Simulation summary

Formula & Symmetry & Case & Theory & Result \\
\hline
C$_{2}$Cl$_{4}$N$_{3}$P & Cmcm, No. 63 & +0.75% biaxial strain in the (010) plane & LDA & elastic strain energy 0.174 meV per atom; avg. in-plane stress (+ = tension) 0.200 GPa \\
TiSe5 & Cmcm & -1.2% biaxial strain in the (010) plane & rev-vdW-DF2 & elastic strain energy 3.114 meV per atom; avg. in-plane stress (+ = tension) -1.673 GPa \\
SnLi$_{8}$GeO$_{8}$ & Amm2, No. 38 & +1.5% shear strain between [010] and [001] & PET-MAD-S 1.6 (machine-learned potential) & elastic strain energy 0.263 meV per atom; shear stress component 0.597 GPa \\
SnSi4Ge4C & Cm & +0.75% biaxial strain in the (100) plane & PBEsol & elastic strain energy 1.209 meV per atom; avg. in-plane stress (+ = tension) 1.302 GPa \\